Calculated properties

lead magnesium selenide (Pb<sub>4</sub>MgSe<sub>5</sub>) [I4/m, #87] / HSE / theoretical direct band gap: 1.45 eV
calcium tantalum oxide (CaTa<sub>2</sub>O<sub>6</sub>) [P-3, #147] / PBE0 / theoretical band gap E<sub>g</sub>: 6.7 eV; vs experimental value: CaTa2O6 (phase not stated): band gap = 4.0 eV
Co-Ni-Ga compound Co<sub>7</sub>Ni<sub>8</sub>Ga [Pmm2, #25], (112) surface / r²SCAN / surface energy: 2.4 J m⁻²
sodium praseodymium tin selenide (NaPrSnSe<sub>3</sub>) [Imm2, #44], (10-1) surface / r²SCAN+rVV10 / surface energy: 0.5 J m⁻²
zirconium silicide (ZrSi<sub>2</sub>) [Cmcm, #63], (111) surface / r²SCAN / vacuum work function: 4.0 eV; vs experimental value: ZrSi2 (Cmcm): work function = 3.95 eV
rhenium ruthenium osmium boride (ReRuOsB<sub>6</sub>) [Ama2, #40] / r²SCAN / theoretical band gap E<sub>g</sub>: 0.0 eV
ScB4 [P4/mbm] / r²SCAN / theoretical band gap E<sub>g</sub>: 0.0 eV
zirconium cobalt arsenide (ZrCoAs) [F-43m, #216], temperature: 300 / Boltzmann equation in PET-OMAD, on a structure that the potential relaxed and DFT didn't / relative coherence contribution to the lattice thermal conductivity at 300 K (BTE, machine-learned potential): 0.53 % / four-phonon scattering fraction for heat-carrying phonons at 300 K (BTE, MLIP): 7.4 % / mean free path above which phonons carry half of the heat at 300 K (Boltzmann transport, machine-learned potential): 33.5 nm / MLIP lattice thermal conductivity in the a direction at 300 K from the phonon BTE: 17.70 W m-1 K-1 / BTE-calculated LTC along the b axis at 300 K using a machine-learning force field (MLFF): 17.70 W m-1 K-1 / c-axis κ<sub>lat</sub> at 300 K from Boltzmann transport with a machine-learned force field: 17.70 W m-1 K-1